diffusion of the pair of substitutional Ru and a vacancy on Ti sites along the (011) twin boundary in C54 TiSi2 (with a the shortest axis and c the longest) was studied in PBEsol (remark: not checked against measurements), where its ΔE_seg (reference: same defect in bulk TiSi2, negative = segregation favored) equals -0.28 eV.